{"formula": "cubic Y2O3", "sg": "Ia-3", "case": "Al on Y's site, on the 8a site with 6 O neighbours at a mean 2.28 Å", "xc": "r2SCAN with HSE06 band edges + a polaron self-interaction correction", "E_ZPL (electron capture, initial charge +1) [eV]": 4.58, "relaxation energy for electron capture in charge state +1 [eV]": 1.35, "average phonon energy for electron capture in charge state +1 [meV]": 57, "lower limit of the Huang-Rhys parameter for electron capture at q = +1": 23.7, "classical barrier for electron capture by multiphonon emission at a center of charge +1 [eV]": 1.92, "emission linewidth at 300 K for electron capture by the +1 charge state [eV]": 0.73}
{"formula": "C", "sg": "Fd-3m", "case": "interstitial C next to interstitial H, in its lowest form at each charge", "xc": "r²SCAN", "lowest eigenvalue of the elastic dipole tensor in charge state +1, with the Fermi level at the VBM (positive for lattice expansion) [eV]": 21.0, "intermediate principal component of the defect elastic dipole in charge state +1, Fermi energy at the valence-band maximum, positive for a defect that expands the host [eV]": 26.5, "maximum eigenvalue of the elastic dipole tensor Pij for q = +1 and EF = E_VBM (positive = expansive) [eV]": 61.0}
{"formula": "HfO2, polar orthorhombic phase (Pca21)", "case": "(111) film at -3% biaxial strain", "xc": "r2SCAN+rVV10", "remark": "not checked against measurements", "a-axis lattice parameter [Å]": 5.160, "unit-cell parameter b [Å]": 4.965, "c lattice parameter [Å]": 4.995}
{"formula": "amorphous InGaZnO4", "case": "Zn atom (bonded to 4 O at 1.88 to 2.02 Å), defect-free, quenched sample 3", "xc": "HSE06 on r2SCAN geometries", "remark": "such values missed their lab check; a learned potential made the glass", "⁶⁷Zn NMR quadrupolar coupling parameter C_Q [MHz]": 18.5}
{"formula": "reactant adduct in the vapor-phase ligand-exchange step AlH(CH3)2 + SiH2I2 → AlH(CH3)I + SiH2ICH3", "case": "singlet", "xc": "PW6B95-D3(BJ)//ωB97X-D3(BJ)", "remark": "not checked against measurements", "H − H(separated reactants) at 298 K [kJ/mol]": -31.8}
{"formula": "amorphous SiO2 network averaging 1/6 OH group per Si atom (model stoichiometry Si36O75H6)", "case": "one Kr atom, at one cell's lowest site, centred 3.16 Å from the nearest atom of the undisturbed glass, closest contact Kr to O 3.23 Å, at rest", "xc": "r2SCAN+rVV10", "remark": "the glass is a bond-switching model", "net charge on the Kr atom by Bader partitioning [e]": 0.02, "largest single-atom displacement of the glass network [Å]": 0.13, "distortion energy of the glass matrix [eV]": 0.03}
{"formula": "Rh-Al compound RhAl", "sg": "Pm-3m", "case": "interstitial B, most stable site, B next to 2 Rh and 4 Al, B taken from B2H6 with release of H2", "xc": "RPBE on rescaled r2SCAN geometries", "remark": "not checked against measurements", "heat of solution without zero-point correction [eV]": 3.71, "heat of solution with the ZPE correction calculated in r2SCAN [eV]": 3.41}
{"formula": "surface reaction SiH2OCH(CH2N(CH3)2)(CH3)(ads) → dmap(ads) + SiH2(ads) on Ni(111)", "case": "dmap: 1-dimethylamino-2-propoxide", "xc": "rev-vdW-DF2", "remark": "not checked against measurements", "reaction energy for separately adsorbed reactants and products [eV]": 0.14}
{"formula": "amorphous SiO2 with 4.1 OH/nm²", "case": "(cyclopentadienyl)tris(dimethylamido)hafnium adsorbed on a full inhibitor layer of trimethoxy(propyl)silane (bound by Si(nPr)(OMe)3 + H* → SiC5H13O2* + CH4O; 2.8 per nm²), 1.45 nm² cell", "xc": "rev-vdW-DF2//r2SCAN+rVV10", "remark": "not checked against measurements; one patch of a glass that a learned potential made; the slab has a lower form", "molecular adsorption energy (negative if bound) [eV]": -0.64}
{"formula": "EtCpH adsorbed on Ru(0001)", "case": "EtCpH: 1-ethylcyclopentadiene", "xc": "detailed balance with unit sticking on optB88-vdW//rev-vdW-DF2", "remark": "the same calculation in rev-vdW-DF2 missed its lab check on binding energies", "log₁₀ of the desorption rate coefficient in s⁻¹ at 200 °C": -6.0, "log₁₀ of the desorption rate coefficient in s⁻¹ at 300 °C": -1.7, "log₁₀ of the desorption rate coefficient in s⁻¹ at 400 °C": 1.3}
{"formula": "hydroxyl-covered (0001) face of alpha-Al2O3 with 15.3 bridged OH groups/nm²", "case": "band of the Al-O stretch of OH bonded to two Al (mixed with the motion of the slab's own bonds; one mode per cell) at the reacting site after the step O-HfCl3* + H2O → O-HfCl2(OH)* + HCl (earlier: HfCl4 binds at O-H and loses Cl as HCl), 1.4 nm² cell", "xc": "PBEsol", "remark": "not checked against measurements; the product may have lower forms; less sure, as it couples to atoms that were held", "IIR per cell (E ⊥ surface) [km/mol]": 0.9}
{"formula": "W atom dissolved interstitially in amorphous TiN", "case": "relaxed from the largest voids, mean over sites", "xc": "PBEsol on r2SCAN geometries", "remark": "not checked against measurements; a learned potential made the glass; the glass settled further at some sites", "dissolution energy relative to bulk W [eV]": 1.03}
{"formula": "beta-Si3N4", "case": "N self-interstitial, in its lowest form at each charge", "xc": "r²SCAN", "remark": "not checked against measurements", "Ω_rel at q = 0 [Å^3]": 11.6}
{"formula": "Zn on the Co site at the Σ11 (113)[1-10] symmetric tilt grain boundary of fluorite-structured CoSi2", "case": "1.07 solute atoms per nm²", "xc": "RPBE", "remark": "not checked against measurements", "segregation energy relative to the equivalent site in bulk CoSi2 (negative if bound), most stable site [eV]": -0.46}
{"formula": "WBr4⁺ formation from gas-phase WClBr4 (e⁻ + WClBr4 → WBr4⁺ + Cl + 2e⁻)", "xc": "r2SCAN-D4//ωB97X-D3(BJ)", "remark": "not checked against measurements", "thermodynamic energy threshold E_thr at 0 K [eV]": 10.48}
{"formula": "reaction Rh(C2H4)2(Cp)* + O* → Rh(C2H4)2* + cyclo[CH(O)CHCHCHCH]* on Rh(111)", "xc": "rev-vdW-DF2", "remark": "this method puts whole depositions too far uphill", "reaction energy for separately adsorbed reactants and products [eV]": -0.90}
{"formula": "amorphous InGaZnO_x (In/Ga/Zn molar ratio 1/3/2)", "case": "Zn atom (bonded to 4 O; 3.35 Å from the defect) at interstitial H (charge -1; as a hydroxyl; nearest metals Ga at 2.5 Å, Zn at 2.5 Å, Ga at 2.6 Å, In at 3.0 Å and Zn at 3.4 Å)", "xc": "HSE06 on r2SCAN geometries", "remark": "such values missed their lab check; a learned potential made the glass; metals trap two of the electrons, and in HSE06 such forms are almost never as stable as charge +1", "⁶⁷Zn NMR quadrupolar coupling parameter C_Q [MHz]": -9.3}
{"formula": "In_Si defect 3.1 Å beneath the Ni-terminated (100) surface of δ-Ni2Si", "case": "axes b < a < c", "xc": "r2SCAN+rVV10 on rescaled rev-vdW-DF2 geometries", "remark": "the same calculation in rev-vdW-DF2 missed its lab check on pure metals; the clean slab may be magnetic", "substitution energy E_sub with InH3 gas minus 3/2 H2 as the In reservoir and solid Si as the Si reservoir [eV]": 0.10}
{"formula": "H3PO4 attack on an InCl2(H2O)-PH2 cluster representing InP with In–P bond rupture in aqueous medium", "case": "3 further explicit waters, etchant at 1 mol/L, a path on which the metal first binds the new group", "xc": "ωB97M-V/SMD//B3LYP-D4", "remark": "this method missed its lab check; the metal has fewer neighbors than in many solids, so may react far more easily than its film; the metal may hold too few waters; ωB97M-V's barriers on metals are below measured ones", "maximum Gibbs energy rise from the reactants or any minimum to a later transition state at 25 °C [kJ/mol]": 59.9, "log10 of the Eyring rate constant per bond (s⁻¹) at 25 °C and 1 M etchant": 2.3}
{"formula": "16-formula-unit anatase TiO2 supercell with 1 Zr substituted for Ti", "case": "stress-free, space group P-4m2, the ideal anatase cell's axes a ≤ b", "xc": "PBEsol", "remark": "the same calculation in r2SCAN+rVV10 missed its lab check", "a-axis soft-mode frequency [cm-1]": 226, "ω_soft (E ∥ b) [cm-1]": 226, "soft-mode frequency ωs in the c direction [cm-1]": 314, "fractional soft-mode contribution to ε_ion along a": 0.53, "soft-mode fraction of the ionic dielectric tensor component ε_ion,bb": 0.53, "Δε_soft/ε_ion along c": 0.61}
{"formula": "first transition state in the aqueous cleavage of the Si-Si bond of SiH2(OH)-Si(SiH3)2GeH3 (a cluster model of SiGe) by F⁻", "case": "3 further explicit waters, etchant at 1 mol/L, associative path; at this point: Si-F forms", "xc": "B3LYP-D4/C-PCM", "internuclear distance of the scissile Si–Si bond to the leaving group [Å]": 2.350, "magnitude of the imaginary wavenumber [cm-1]": 97, "forming Si–F bond distance [Å]": 2.133, "forming bond–leaving group bond angle [deg]": 83}
{"formula": "gas-phase reaction GaMe3 + NH3 → GaMe2(NH2) + CH4", "xc": "ωB97M(2)//PBE0-D3(BJ)", "remark": "not checked against measurements; the barrier from the reactants' complex may be much higher", "HTS − ΣH(separated reactants) at 298 K, one step [kJ/mol]": 72.7}
{"formula": "Si-N bond-breaking step for H-rich SiN_x:H or polysilazane (cluster model SiH2(NH2)-NHSiH3) reacting with the HF/H3O⁺ pair in water", "case": "3 further explicit waters, etchant at 1 mol/L, its parts already together, associative path", "xc": "ωB97M-V/SMD//B3LYP-D4", "remark": "this method missed its lab check; in ωB97M-V/SMD it lies below a neighboring minimum, so is no barrier from that side", "ΔG(TS4) vs. separated reactants (H transfer, 25 °C) [kJ/mol]": -73.4}
{"formula": "reaction CH3NCH2(a) → CH3NCH(a) + H(a) on IrSi(011), Si termination, b < a < c axis convention", "xc": "rev-vdW-DF2", "breaking C-H bond distance at the TS [Å]": 1.57, "TS imaginary mode frequency with a frozen slab (absolute value) [cm-1]": 605, "Q_ads^TS (Bader, net) [e]": -0.67, "ZPE correction to the forward barrier [eV]": -0.12}
{"formula": "amorphous InGaZnO_x (In/Ga/Zn molar ratio 1/1/4)", "case": "O atom (bonded to 1 In and 3 Zn; 2.66 Å from the defect) at an O vacancy (charge 0; the missing O was bonded to 1 In and 3 Zn; nearest metals Zn at 1.5 Å, Zn at 1.7 Å, Zn at 1.8 Å, In at 2.3 Å and Zn at 3.3 Å)", "xc": "HSE06 on r2SCAN geometries", "remark": "such values missed their lab check; a learned potential made the glass", "¹⁷O quadrupolar coupling constant C_Q [MHz]": -1.68}
{"formula": "N on O's site with added H near the interface of amorphous SiO2 on amorphous InGaZnO4 (model 2)", "case": "1.5 Å into the amorphous InGaZnO4 from interface 1", "xc": "HISS", "remark": "one site in one model; a metastable level in HSE06; the glass itself may hold the carrier; the passivant doesn't stay bonded at the defect; includes a wider rearrangement of the stack; an unsure charge correction; its depth differs with its charge; the same calculation in HSE06 missed its lab check", "(+3/+2) charge transition level above the VBM of amorphous InGaZnO4 [eV]": 2.57}
{"formula": "F-covered Mo(100) at a coverage of 1.3 F atoms/nm², starting from the clean surface", "case": "reaction HF(g) → F(surface) + 1/2 H2(g), 0.79 nm² cell", "xc": "r2SCAN+rVV10", "remark": "this method missed its lab check; a rebuilt layer, which a real surface needn't reach; r2SCAN+rVV10's magnetism here may be an artefact", "average ΔE of reaction over the coverage range from zero to the present coverage [eV]": -1.80}
{"formula": "amorphous InGaZnO_x (In/Ga/Zn molar ratio 4/2/3)", "case": "O atom (bonded to 1 In, 1 Ga and 1 Zn at 1.83 to 2.10 Å) (the lower in coupling of 2 such), defect-free, quenched sample 6", "xc": "LAK on r2SCAN geometries", "remark": "such values missed their lab check; a learned potential made the glass", "¹⁷O quadrupolar coupling constant C_Q [MHz]": 3.96}
{"formula": "Si", "case": "substitutional B impurity neighboring interstitial Cu, charge 0, C3v symmetry, atom: the defect's B, with 4 Si and 1 Cu as neighbours", "xc": "r²SCAN", "remark": "further local modes may be missing", "Einstein frequency along the stiffest axis (all other atoms fixed) [cm-1]": 665, "middle principal Einstein frequency of the atom with the rest of the lattice held fixed [cm-1]": 453, "lowest vibrational wavenumber from the single-atom partial Hessian (all other atoms frozen) [cm-1]": 451}
{"formula": "SiH3(NMe2) adsorbed on hydroxylated hexagonal La2O3(0001), with 10.0 OH per nm²", "case": "coverage 0.83 per nm², intact", "xc": "r2SCAN+rVV10", "remark": "one of several forms of this termination; the surface is metastable, as it has a lower form", "Q_Bader(adsorbate), net [e]": 0.04, "adsorption-induced change in vacuum level, ΔE_vac [eV]": 0.67}
{"formula": "gas-phase reaction Al(dmap)(CH3)2 → Al(dmap)(CH3) + CH3", "case": "dmap: 1-dimethylamino-2-propoxide", "xc": "PBE0-D3(BJ)", "remark": "not checked against measurements", "enthalpy change for the reaction at 298 K [kJ/mol]": 348.7, "reaction entropy ΔS at T = 298 K and p = 1 bar [J/(mol K)]": 158}
{"formula": "gaseous Si(CH3)3(OC(CH3)(CHC(CH3)(O)))", "case": "10 Pa in 100 Pa of N2", "xc": "unimolecular rate theory on ωB97M-V//PBE0-D3(BJ)", "remark": "this method missed its lab check on main-group rates; faster routes may be missing", "log10 of an upper bound on the total one-step unimolecular decomposition rate in s⁻¹ at 100 °C": -28.7, "log10 of an upper bound on the total one-step unimolecular decomposition rate in s⁻¹ at 200 °C": -19.6, "log10 of an upper bound on the total one-step unimolecular decomposition rate in s⁻¹ at 300 °C": -13.1, "log10 of an upper bound on the total one-step unimolecular decomposition rate in s⁻¹ at 400 °C": -8.3, "temperature where the upper bound to the summed rate of one-step unimolecular decomposition pathways equals 0.01 s⁻¹ [°C]": 600}